Simulation summary

- aluminium antimonide, W(Al) defect, defect charge +1, spin moment 2 μ_B, concentration 1·10²⁰ cm⁻³, neglecting scattering by free electrons and holes: r²SCAN + T-matrix and Boltzmann transport (remark: this method missed its lab check on dopants that give free carriers; the defect's scattering is probably a little low; leaves out scattering by the defect's spin or reorientation) κ_L at 200 K 29.3 W/m·K, κ_L at 400 K 18.4 W/m·K, κ_L at 600 K 13.5 W/m·K
- an O vacancy with added H near the interface of orthorhombic Hf0.5Zr0.5O2(100) on amorphous SiO2, 3.0 Å into the orthorhombic Hf0.5Zr0.5O2 from interface 1: HISS (remark: one site in one model; a nearby site is lower; a lower state of another sort isn't counted; the passivant doesn't stay bonded at the defect; its depth differs with its charge; not checked against measurements) binding energy (positive if bound) relative to a free H atom (Fermi level at the VBM of orthorhombic Hf0.5Zr0.5O2) 6.04 eV, binding energy (positive if bound) relative to a free H atom (Fermi level at mid-gap of orthorhombic Hf0.5Zr0.5O2) 2.82 eV
- C vacancy with added 4 H near the interface of nitrided SiO2 on the polar faces of 4H-SiC, nitrided SiO₂/4H-SiC interface 1 (Si face, (0001)), 3.8 Å into the 4H-SiC: HISS (remark: one site in one model; not checked against measurements) passivation reaction energy E_r w.r.t. H₂ molecules, with the Fermi energy at the centre of the 4H-SiC band gap (negative values exothermic) -0.60 eV
- Ru₂Al₃ intermetallic in I4/mmm, palladium diffusion via vacancies, Pd_Al + V_Al start, lowest-energy pair with Pd on the Ru site, rich limits from the elemental phases or spontaneous vacancy formation, competing phases ignored: optB86b-vdW on r²SCAN geometries (remark: the same calculation in r2SCAN missed its lab check; an upper bound; diffusion in real samples may be far faster) diffusion activation energy at the equilibrium vacancy concentration under Ru-rich conditions 2.63 eV, diffusion activation energy at the equilibrium vacancy concentration under Al-rich conditions 3.74 eV
- In-Ga-Zn oxide (amorphous, 1:4:1 metal atomic ratio), In atom (neighbours O at 2.12, 2.12, 2.50, 2.58 and 2.65 Å; H at 2.02 Å; nearest metal Ga at 3.03 Å; 1.86 Å from the defect) with the most spin in its sphere at an O vacancy holding one H (charge 0; as H on metal; the missing O was bonded to 1 In, 1 Ga and 1 Zn; nearest metals In at 1.9 Å, Ga at 1.9 Å, Zn at 2.3 Å, Ga at 3.5 Å and Ga at 3.7 Å): LAK on r²SCAN geometries (remark: not checked against measurements; a learned potential made the glass; it may ionize in a larger cell; the isotropic part lacks core polarization; this form is never the stable one in HSE06) A_iso(¹¹⁵In) 6061 MHz, ¹¹⁵In hyperfine coupling tensor principal component (smallest in magnitude) 6022 MHz, intermediate-magnitude principal value of the ¹¹⁵In hyperfine tensor 6023 MHz, ¹¹⁵In HFCC (largest-magnitude principal component) 6137 MHz
- molybdenite (molybdenum(IV) sulfide) in P6₃/mmc, Ti(Mo) defect, 2H polytype, at the measured lattice, charge 0, atom: Mo with 6 S at 2.39 to 2.40 Å, 3.2 Å from the defect: HSE06 ΔSCF on r²SCAN geometries (remark: such values missed their lab check, which had only other elements) Mo 3d core-electron binding energy shift (ΔCEBE) relative to the pristine lattice -0.28 eV
- TiSi₂O₆ in non-crystalline form, one Xe atom: transition-state theory on r²SCAN on r²SCAN+rVV10 geometries (remark: not checked against measurements; a learned potential made the glass; uncertain by an order of magnitude or more; a real film may be far more permeable) log10 P (P in mol m⁻¹ s⁻¹ Pa⁻¹, dilute gas, 25 °C, median of 5 cells) -67.8, log10 P (P in mol m⁻¹ s⁻¹ Pa⁻¹, dilute gas, 200 °C, median of 5 cells) -48.1, log10 P (P in mol m⁻¹ s⁻¹ Pa⁻¹, dilute gas, 400 °C, median of 5 cells) -38.1, log10 P (P in mol m⁻¹ s⁻¹ Pa⁻¹, dilute gas, 900 °C, median of 5 cells) -28.0
- Si(100)-(2×1) with F-saturated dimers (1 F on each dimer Si), one impact of a neutral 25 eV H atom, normal incidence at 0 K, aimed 0.1 Å off the highest Si, the path missing an F 1.5 Å above the top by 0.59 Å and a top-level Si by 0.10 Å, when the force on the projectile is largest: r²SCAN molecular dynamics (remark: the pseudopotentials make the closest collision's repulsion too low; the slab is thin for this impact; one trajectory, not a mean) depth of the incident particle beneath the highest host atom (negative when above) 2.68 angstrom
- clean rutile TiO₂(110) surface, etch step *OH + *OH → *O + H2O(g) (H2O forming from OH and a neighbouring OH; once the site has reacted with 2 HCl), surface unit cell of 1.15 nm²: RPBE//r²SCAN+rVV10 (remark: not checked against measurements; other bonds change too; sensitive to the slab's thickness; the initial surface may have a lower form) ΔE_r to the separated products at the best site found 0.71 eV
- monoclinic zirconium oxide, Fᵢ-Cl(O), charge -1, spin 1/2, on the O site with 3 Zr at a mean 2.09 Å, about C1 symmetry, nucleus: Zr with 7 O at 2.06 to 2.28 Å, 3.16 Å from the atom with the most spin: r²SCAN on HSE06 geometries (remark: hardly checked against measurements for such a metal; much of the isotropic part may be the PAW potential's error; the isotropic part is numerically unsure by about 3 MHz; the orbital term is left out, and may be large; the isotropic part lacks core polarization; in a test radical the isotropic part was over 25% off the all-electron value) isotropic ⁹¹Zr HFCC 24.5 MHz
- In-Ga-O in the amorphous phase (In:Ga at. ratio 1:1), O atom (bonded to 1 In and 3 Ga; to 1 In and 2 Ga without the defect; 2.63 Å from the defect) at interstitial H (charge -1; as H on metal; nearest metals Ga at 1.7 Å, Ga at 2.0 Å, In at 3.1 Å, In at 3.1 Å and In at 3.3 Å): HSE06 on r²SCAN geometries (remark: such values missed their lab check; a learned potential made the glass; usually not the lowest form at this charge) ¹⁷O NMR quadrupolar coupling parameter C_Q 2.13 MHz
- O vacancy near the interface of orthorhombic Hf₀.₅Zr₀.₅O₂(100) on amorphous Al₂O₃, site with 2 Al and 1 Zr neighbors in amorphous Al₂O₃, 1.0 Å away from interface 2: HISS (remark: one site in one model; a lower structure may be missing; the same calculation in HSE06 missed its lab check) defect charge transition energy (+2/+1) above the valence band edge of orthorhombic Hf₀.₅Zr₀.₅O₂ 4.02 eV